N2 Nb1 Ta1 [P31m, No. 157] by vdW-DF-cx (remark: doubtful) => density of states within about 0.4 eV of the Fermi level 0.124 states/eV per atom
Si2 V3 W1 [Fmm2, No. 42], on the lattice of Ta3WSi2 by HSE12s => calculated band gap 0.00 eV
Ag3 K2 Na1 Sb2 [R3̄m, No. 166] by r²SCAN+D3(BJ)-ATM => mean electronic relative permittivity 8.832, long-wavelength refractive index (mean over directions) 2.972
D03 Fe₃Ga, +4.5% shear strain between [001] and [110] by DFT (PBEsol) => lowest optical phonon at the zone centre (negative if imaginary) 195.1 cm⁻¹
Au1 La2 Sr1 [P4mm, No. 99] by SG4 (remark: doubtful) => mean Fermi velocity 2.413 10⁵ m/s
Pt2 Sc1 Zn1 [I4/mmm, No. 139], -1.5% uniaxial strain along [100] by MACE-MPA-0 (machine-learned potential) => lowest optical phonon at the zone centre (negative if imaginary) 89.67 cm⁻¹
YSc2N [R-3m] by MS-PBEl => density of states within about 0.2 eV of the Fermi level 1.169 states/eV per atom, mean Fermi velocity 1.892 10⁵ m/s
Ca1 Se3 Sr2 [P3̄m1, No. 164], on the lattice of Sr2CaS3 by hybrid DFT (HSE06) => calculated smallest direct gap 3.563 eV